Computed values

Formula, Space group, System, Method, Remark, Enthalpy of formation [eV per atom], lab value
trigonal InCuAgCo3, "P3m1, trigonal", -, DFT (PBE), doubtful: it includes the strain energy of another functional's geometry, 0.43, -
HfTaC2, P4/mmm, -, r2SCAN meta-GGA, -, -0.98, -
MnFePt2, P4/mmm, -, MACE-MPA-0 (machine-learned potential), not the ground state, -0.30, -
bixbyite La2O3, -, -, PBE+D3, doubtful: it includes the strain energy of another functional's geometry, -3.43, La2O3 (P-3m1): formation enthalpy -1794.1 kJ/mol (298 K)
cubic NbTiSrBaO6, "F-43m, cubic", -, DFT (PBEsol), -, -3.13, -
Nb2SnSe6, -, nanosheet, DFT (PBEsol), -, -0.62, -
tetragonal MnBiO3, "P4mm, tetragonal", -, rev-vdW-DF2, -, -1.56, -
trigonal In2NP, "P3m1, trigonal", -, DFT (PBE), -, 0.10, -
monoclinic ordered PtGe0.5Si0.5, "P21/m, monoclinic", -, r2SCAN+rVV10, -, -0.58, -
CoCu2Ag, P2/m, -, revTPSS, doubtful: it includes the strain energy of another functional's geometry, 0.30, -
orthorhombic ordered Pt2Si0.5Ge2.5, "Imm2, orthorhombic", -, r2SCAN meta-GGA, -, 0.00, -
monoclinic ordered Al0.5Ga1.5O3, "Pm, monoclinic", -, DFT (PBEsol), -, -2.15, -
rhombohedral NiCo2Fe2, "R3m, rhombohedral", -, DFT (PBEsol), -, 0.05, -
trigonal Sn7NaK, "P3m1, trigonal", -, r2SCAN+SOC, doubtful: it includes the strain energy of another functional's geometry, -0.08, -
orthorhombic Mo3VGe4Si4, "Imm2, orthorhombic", -, DFT (PBEsol), doubtful: it includes the strain energy of another functional's geometry, -0.38, -
monoclinic SiGeN2O, "P21, monoclinic", -, DFT (PBE), doubtful: it includes the strain energy of another functional's geometry, -1.07, -
trigonal Ge5C3, "P3m1, trigonal", -, rSCAN, doubtful: it includes the strain energy of another functional's geometry, 0.50, -
tetragonal Cd2RbAsSe, "I-4m2, tetragonal", -, MACE-MPA-0 (machine-learned potential), -, -0.48, -
trigonal AlCrTiC, "P3m1, trigonal", "P3m1-ordered, unlike-pair fraction 33%", DFT (PBE), doubtful: it includes the strain energy of another functional's geometry, -0.46, -
orthorhombic FeTl2O2, "Ibam, orthorhombic", -, PBE+U, -, -0.98, -
monoclinic PtSnS2Se2, "P2/m, monoclinic", -, PBE+D3(BJ), -, -0.46, -
orthorhombic ZnBe3O4, "Amm2, orthorhombic", -, r2SCAN meta-GGA, doubtful: it includes the strain energy of another functional's geometry, -2.55, -
orthorhombic NiRuSi2, "Pmn21, orthorhombic", -, DFT (PBE), -, -0.57, -
NbSn3S4Se4, Pm, -, PET-OMat-S (machine-learned potential), doubtful: it includes the strain energy of another functional's geometry, -0.29, -
CdHgBr4, C2/m, -, DFT-LDA, -, -1.08, -
orthorhombic LuScMgGe2, "Cmmm, orthorhombic", -, DFT (PBE), doubtful: it includes the strain energy of another functional's geometry, -0.66, -
trigonal Zn2MgO3, "P-3m1, trigonal", -, DFT-LDA, doubtful: it includes the strain energy of another functional's geometry, -1.97, -
hexagonal CrHfN2, "P-6m2, hexagonal", -, SevenNet-l3i5 (machine-learned potential), -, -0.80, -
Mn2Al2PbSi, P4mm, spins ferromagnetic, DFT (PBEsol), doubtful: it includes the strain energy of another functional's geometry, 0.03, -
trigonal AuSbS2, "P3m1, trigonal", -, PBE+D3(BJ), -, 0.05, -
tetragonal ScCsRb2F6, "I4/m, tetragonal", -, DFT (PBEsol), -, -3.29, -
Sr2PbHfO6, P4/mmm, -, DFT (PBEsol), -, -2.58, -